Calculated properties

1. Ir(111) (clean surface), Cl atom (bonded to 3 Ir of the surface) of the adsorbed product of the step MoCl5 → MoCl4* + Cl*, coverage 0.98 × 10¹⁴ cm⁻²: r2SCAN+rVV10 (remark: the product may have lower forms) shortest bond length Cl-Ir (to the surface) 2.49 Å, longest bond length Cl-Ir (to the surface) 2.51 Å, height above the adsorbate-free surface's top heavy atom 1.9 Å